* 4H-SiC (P63mc), interstitial Ir, 4H polytype, charge 0, spin 1/2, about C1 symmetry, nucleus: Ir with 3 C at 1.93 to 2.15 Å and 5 Si at 2.14 to 2.60 Å, part of the defect, 1.93 Å from the atom with the most spin: DD-PBE0 on HSE06 geometries (remark: transition-metal guests' couplings missed their lab check; much of the isotropic part may be the PAW potential's error; the PAW potential made test molecules' isotropic parts too large; the orbital term is left out, and may be large; the isotropic part lacks core polarization) ¹⁹³Ir isotropic hyperfine parameter a -37.3 MHz